Compound, System, Functional, Work function Φ [eV]
ZrSeTe, "sheet, -1% uniaxial strain in its plane, at right angles to a shortest lattice vector", DFT-PBEsol, 4.9